When Y on Ge's site next to interstitial H in α-quartz GeO2 (space group P3121) (in its lowest form at each charge) is calculated with DFT-HSE06 (remark: not checked against measurements), the ΔE_f (q = 0) at a hydrostatic volume change ΔV/V_0 = -1.5% is 84 meV, the ΔE_f (q = 0) at a hydrostatic volume change ΔV/V_0 = +1.5% is -88 meV, the formation energy at -2% (001) biaxial strain relative to the unstrained crystal, q = 0 is 159 meV, the formation energy at +2% (001) biaxial strain relative to the unstrained crystal, q = 0 is -191 meV, the ΔE_form (-1% strain, uniaxial stress ∥ [100], q = 0, most stable orientation) is -26 meV and the ΔE_form (+1% strain, uniaxial stress ∥ [100], q = 0, most stable orientation) is -76 meV. We ran DFT-HSE06 on the S–Al complex (S_Si–Al_Si) in elemental silicon (most favourable atomic arrangement for each defect charge) and found that its ΔE_f (q = +1, E_F = E_VBM) at a hydrostatic volume change ΔV/V_0 = -1.5% is 32 meV, its ΔE_f (q = +1, E_F = E_VBM) at a hydrostatic volume change ΔV/V_0 = +1.5% is -34 meV, its strain-induced change in formation energy of the defect in charge state +1 with the Fermi level at the valence band maximum, most favourable orientation, (001) biaxial strain of -2% is 134 meV, its strain-induced change in formation energy of the defect in charge state +1 with the Fermi level at the valence band maximum, most favourable orientation, (001) biaxial strain of +2% is 97 meV, its ΔE_form (-1% strain, uniaxial stress ∥ [110], q = +1, E_F at VBM, most stable orientation) is 82 meV and its ΔE_form (+1% strain, uniaxial stress ∥ [110], q = +1, E_F at VBM, most stable orientation) is 22 meV. We ran DFT-HSE06 on the Ti–S complex (Ti_Hf–S_O) in monoclinic hafnium(IV) oxide (most favourable atomic arrangement for each defect charge) (remark: not checked against measurements) and found that its ΔE_f (q = 0) at a hydrostatic volume change ΔV/V_0 = -1.5% is 209 meV, its ΔE_f (q = 0) at a hydrostatic volume change ΔV/V_0 = +1.5% is -218 meV, its formation energy at -2% (001) biaxial strain relative to the unstrained crystal, q = 0 is 46 meV, its formation energy at +2% (001) biaxial strain relative to the unstrained crystal, q = 0 is -209 meV, its change in defect formation energy at -1% strain under uniaxial stress along [100], charge state 0 is 28 meV and its change in defect formation energy at +1% strain under uniaxial stress along [100], charge state 0 is -32 meV. When the C–As complex (C_i–As_Si) in 4H-carborundum (space group P63mc) (most favourable atomic arrangement for each defect charge) is calculated with DFT-HSE06 (remark: not checked against measurements), the ΔE_f (q = -1, E_F = E_VBM) at a hydrostatic volume change ΔV/V_0 = -1.5% is 313 meV, the ΔE_f (q = -1, E_F = E_VBM) at a hydrostatic volume change ΔV/V_0 = +1.5% is -306 meV, the strain-induced shift in formation energy under -2% in-plane biaxial strain on (001), q = -1, E_F = E_VBM is 842 meV, the strain-induced shift in formation energy under +2% in-plane biaxial strain on (001), q = -1, E_F = E_VBM is -1059 meV, the ΔE_form (-1% strain, uniaxial stress ∥ [100], q = -1, E_F at VBM, most stable orientation) is -57 meV and the ΔE_form (+1% strain, uniaxial stress ∥ [100], q = -1, E_F at VBM, most stable orientation) is -318 meV. When W on Si's site in zinc-blende SiGe (space group F-43m) (an ordered alloy, in its lowest form at each charge) is calculated with DFT-HSE06 (remark: the same atoms are lower as another defect; the spin is unsure; not checked against measurements), the ΔE_f (q = -1, E_F = E_VBM) at a hydrostatic volume change ΔV/V_0 = -1.5% is 54 meV, the ΔE_f (q = -1, E_F = E_VBM) at a hydrostatic volume change ΔV/V_0 = +1.5% is -53 meV, the ΔE_form (-1% strain, uniaxial stress ∥ [110], q = -1, E_F at VBM, most stable orientation) is -63 meV and the ΔE_form (+1% strain, uniaxial stress ∥ [110], q = -1, E_F at VBM, most stable orientation) is -74 meV. When In on the P site (In_P) in indium monophosphide (most favourable atomic arrangement for each defect charge) is calculated with DFT-HSE06 (remark: the spin is unsure), the ΔE_f (q = 0) at a hydrostatic volume change ΔV/V_0 = -1.5% is 126 meV, the ΔE_f (q = 0) at a hydrostatic volume change ΔV/V_0 = +1.5% is -125 meV, the ΔE_f at -2% biaxial strain in the (001) plane, lowest-energy defect orientation, q = 0 is 22 meV, the ΔE_f at +2% biaxial strain in the (001) plane, lowest-energy defect orientation, q = 0 is -210 meV, the ΔE_form (-1% strain, uniaxial stress ∥ [110], q = 0, most stable orientation) is 18 meV and the ΔE_form (+1% strain, uniaxial stress ∥ [110], q = 0, most stable orientation) is -79 meV. We ran DFT-HSE06 on the vacancy–La complex (Va_Ca–La_Ca) in fluorite calcium difluoride (most favourable atomic arrangement for each defect charge) (remark: not checked against measurements) and found that its ΔE_f (q = -1, E_F = E_VBM) at a hydrostatic volume change ΔV/V_0 = -1.5% is 165 meV, its ΔE_f (q = -1, E_F = E_VBM) at a hydrostatic volume change ΔV/V_0 = +1.5% is -168 meV, its strain-induced change in formation energy of the defect in charge state -1 with the Fermi level at the valence band maximum, most favourable orientation, (001) biaxial strain of -2% is 201 meV, its strain-induced change in formation energy of the defect in charge state -1 with the Fermi level at the valence band maximum, most favourable orientation, (001) biaxial strain of +2% is -482 meV, its ΔE_form (-1% strain, uniaxial stress ∥ [110], q = -1, E_F at VBM, most stable orientation) is 23 meV and its ΔE_form (+1% strain, uniaxial stress ∥ [110], q = -1, E_F at VBM, most stable orientation) is -60 meV. When the Hf–Hf complex (Hf_Al–Hf_Al) in corundum (aluminum(III) oxide) (most favourable atomic arrangement for each defect charge) is calculated with DFT-HSE06 (remark: the supercell may bias an open shell's anisotropy; not checked against measurements), the ΔE_f (q = -1, E_F = E_VBM) at a hydrostatic volume change ΔV/V_0 = -1.5% is 622 meV, the ΔE_f (q = -1, E_F = E_VBM) at a hydrostatic volume change ΔV/V_0 = +1.5% is -603 meV, the strain-induced shift in formation energy under -2% in-plane biaxial strain on (001), q = -1, E_F = E_VBM is 1133 meV, the strain-induced shift in formation energy under +2% in-plane biaxial strain on (001), q = -1, E_F = E_VBM is -1319 meV, the ΔE_form (-1% strain, uniaxial stress ∥ [100], q = -1, E_F at VBM, most stable orientation) is 177 meV and the ΔE_form (+1% strain, uniaxial stress ∥ [100], q = -1, E_F at VBM, most stable orientation) is -276 meV.